Calculated properties

compound & symmetry & case & functional & result \\
\hline
Heusler ZrPd2Al & Fm-3m & +3% biaxial strain in the (001) plane & PBEsol+SOC & density of states within about 0.2 eV of the Fermi level 0.703 states/eV per atom; mean Fermi velocity 3.644 10⁵ m/s \\
Al2AsSb & R3m & - & PBEsol & lowest optical phonon at the zone centre (negative if imaginary) 42.05 cm⁻¹ \\